Computed values

1. amorphous InGaZnO4 of low density (5.24 g/cm³), Zn atom (neighbours O at 1.98, 1.99 and 2.01 Å; H at 1.73 Å; nearest metal Ga at 3.13 Å; 1.73 Å from the defect) at interstitial H (charge -1; as H on metal; nearest metals Zn at 1.7 Å, Zn at 1.8 Å, Zn at 3.5 Å, Ga at 3.6 Å and In at 3.7 Å): HSE06 ΔSCF on r²SCAN geometries (remark: not checked against measurements; a learned potential made the glass; usually not the lowest form at this charge; includes a lasting rearrangement of the glass; without the cell's charged background, about 0.2 eV higher per unit of positive charge) ΔE<sub>B</sub>(Zn 2p) with respect to the pristine-film Zn average -0.58 eV